{"compound": "tetragonal SrCuSF", "space_group": "P4/nmm", "system": "uniaxial [001] strain of -3.6%, laterally clamped", "method": "GGA-PBEsol", "optical absorption threshold at 10 per micron [eV]": 2.848, "reflectance R at λ = 589 nm [%]": 22.45, "index of refraction at 589 nm": 2.798, "extinction coefficient k at 589 nm": 0.087, "index of refraction at 193 nm": 2.159, "extinction coefficient k at 193 nm": 0.854}
{"compound": "cubic SiCl₄ (tetrachlorosilane)", "space_group": "I-43m", "method": "HSE06+D3", "optical absorption threshold at 10 per micron [eV]": 7.979, "reflectance R at λ = 589 nm [%]": 4.268, "index of refraction at 589 nm": 1.521, "extinction coefficient k at 589 nm": 0.000, "index of refraction at 193 nm": 1.704, "extinction coefficient k at 193 nm": 0.000}